Calculated properties

compound & symmetry & system & functional & remark & result \\
\hline
CH$_3$NCH$_2$(a) → CH$_3$NCH(a) + H(a) on the Si-terminated (111) face of TiSi$_2$, Strukturbericht C54 & - & - & rev-vdW-DF2 & this method missed its lab check & forward barrier E$_a$,fwd, referenced to the adsorbed reactant 0.89 eV; apparent activation energy relative to the gas-phase reactant -0.88 eV \\
zinc-blende GeSi & F-43m & interstitial Fe, ordered model, neutral, 2 unpaired electrons, 1e20 defects/cm³ & r²SCAN + T-matrix and Boltzmann transport & this method missed its lab check; leaves out scattering by the defect's spin or reorientation; the real, disordered material conducts heat much less well & κ$_{lat}$ at 300 K with defect-induced IFC changes alone (defect mass set to zero) 97.3 W/mK \\
gaseous YMe2(OH) & - & name: hydroxodimethylyttrium & ωB97M-V//ωB97X-D3(BJ) & not checked against measurements & vertical ionization energy 8.45 eV; adiabatic ionization potential 7.77 eV; VEA 0.31 eV; EA_ad 0.52 eV; anion vertical detachment energy 0.62 eV \\
amorphous 4:1:1 indium-gallium-zinc oxide & - & O atom (bonded to 1 In and 2 Ga; 3.27 Å from the defect) at an O vacancy (charge 0; the missing O was bonded to 1 In, 1 Ga and 2 Zn; nearest metals Ga at 1.6 Å, In at 1.7 Å, Zn at 2.4 Å, Zn at 2.5 Å and Zn at 3.5 Å) & r²SCAN & not checked against measurements; a learned potential made the glass; with the core hole its sign may differ & O 1s binding energy shift without final-state effects, relative to the O average in the defect-free film 0.51 eV; change in the atom's initial-state O 1s binding energy on introducing the defect -0.05 eV \\
amorphous Al2O3 with 7.2 OH per nm² & - & inhibitor layer of trimethoxy(phenyl)silane (bound by SiPh(OMe)3 + H* → SiC8H11O2* + CH4O), 1.11 nm² cell, 0.9 molecules per nm² & r²SCAN+rVV10 & one patch of a glass that a learned potential made; sensitive to the site; the slab has a lower form & mean Si-O bond length to the surface 1.59 Å; mean Q$_{Bader}$ of a molecule's largest adsorbed fragment 0.84 e; change in cell dipole moment relative to the uninhibited surface, positive with the positive end outward 0.00 e Å \\
vacancy-compensated Hf-doped GaN in the layered hexagonal phase, kept flat, with 12.5% Hf and 4.17% vacancies per cation site & - & fully relaxed, single Ga$_{40}$Hf$_6$N$_{48}$ SQS & r²SCAN & not checked against measurements & total energy difference with respect to the wurtzite phase 312.0 meV per formula unit \\
bare Ru(0001) & - & surface Ru atom (bonded to 9 Ru, and to Ti of the adsorbate; level with the adsorbate-free surface's top heavy atom; one of 2 alike) beside the adsorbed product of the step TiCl2* → TiCl* + Cl* (earlier: TiCl4 dissociates at its bond to Cl, then the fragment gives Cl to the face), coverage 0.99 per nm² & r²SCAN ΔSCF on r²SCAN+rVV10 geometries & its lab check passed, but had no case like this; the product may have lower forms & Ru 3d5/2 core-level binding energy (CLBE, Fermi-level reference, aligned to one measured peak) 279.54 eV; Ru 3d5/2 relative binding energy (substrate line set to zero) -0.46 eV; Ru 3d5/2 initial-state shift vs. the substrate line -0.53 eV; final-state component of the Ru 3d5/2 CLS (referenced to the substrate line) 0.07 eV \\
B20 ruthenium monosilicide & - & arsenic at an interstitial site & r²SCAN with HSE06 band edges + a hydrogenic model with r²SCAN's band mass & an unsure finite-size correction; not converged with the cell's size; a lower state may be missing; spin-orbit coupling matters here, and is left out; a level near a band edge may be too shallow; the guest may have taken a host atom's site; this method missed its lab check & (+/0) charge transition level above the VBM 0.73 eV; (+/0) charge transition level below the CBM 0.01 eV \\
amorphous 1:2:1 indium-gallium-zinc oxide & - & O atom (bonded to 1 In, 1 Ga and 1 Zn; 3.33 Å from the defect) at an O vacancy (charge 0; the missing O was bonded to 1 In, 2 Ga and 1 Zn; nearest metals Ga at 1.6 Å, In at 1.7 Å, Ga at 2.1 Å, Zn at 2.5 Å and Zn at 3.6 Å) & HSE06 on r²SCAN geometries & such values missed their lab check; a learned potential made the glass & ¹⁷O quadrupolar coupling constant C_Q 4.83 MHz \\
V_Mo–H_ad complex (V = vanadium) in free-standing ML 2H-MoSe$_2$ & - & - & r²SCAN+rVV10 & the same atoms are lower as another defect; such values missed their lab check & (+/0) charge transition level above the VBM -0.24 eV; (+/0) charge transition level below the CBM 1.81 eV; vacuum-aligned ε(+1/0) -5.82 eV; (0/−) charge transition level above the VBM 1.63 eV; (0/−) charge transition level below the CBM -0.06 eV; vacuum-aligned ε(0/-1) -3.95 eV \\
AlH(CH$_3$)Cl* dissociation to AlHCl* + CH$_3$* on RuAl(100)-Al & - & - & optB88-vdW//rev-vdW-DF2 & this method puts whole depositions too far uphill & ΔE$_{rxn}$ (species adsorbed separately) 0.51 eV \\
SiO$_2$ (amorphous, dried, strained and exposed Si, free OH: 1.4/nm²) & - & Si atom (bonded to O and 3 C) of intact adsorbed SiMe3(OMe), θ = 0.69 nm⁻² & r²SCAN ΔSCF on r²SCAN+rVV10 geometries & its lab check passed, but had no case like this; one small patch, and a learned potential made the glass; the surface is metastable, as it has a lower form & BE(Si 2p3/2) relative to E$_{vac}$ of the surface prior to adsorption (single-line experimental calibration) 107.83 eV; Si 2p3/2 relative binding energy (substrate line set to zero) -0.98 eV; Si 2p3/2 initial-state shift vs. the substrate line -0.71 eV; final-state component of the Si 2p3/2 CLS (referenced to the substrate line) -0.27 eV \\